Simulation summary

cubic diamond (carbon), H–N complex (H_i–N_C), defect charge +1, point group C3v
functional: r2SCAN
bond length r(H–N) in the defect centre: 1.076 Å
net spin magnetic moment: 1 Bohr magnetons

c-boron nitride, H–Be complex (H_i–Be_B), defect charge 0, Cs point symmetry
functional: RPBE at r2SCAN's lattice
bond length r(H–N) in the defect centre: 1.034 Å
d(H···N) from the defect H to the closest acceptor it faces: 1.677 Å
bond length r(Be–H) in the defect centre: 1.391 Å